Simulation summary

Compound, Case, Method, C-I internuclear distance for the bond broken in going from reactants to products [Å], C-I Mayer bond order (bond broken by the reaction), r_Ir–C (bond formed during the reaction) [Å], Mayer bond order of the new Ir–C bond made by the reaction, r_Ir–I (bond formed during the reaction) [Å], Mayer bond order of the new Ir–I bond made by the reaction
reactant complex of the gas-phase oxidative addition IrCp + CH3CH2I → Ir(C2H5)CpI, S = 1, ωB97X-D3(BJ), 2.14, 0.97, 3.73, 0.03, 2.54, 0.73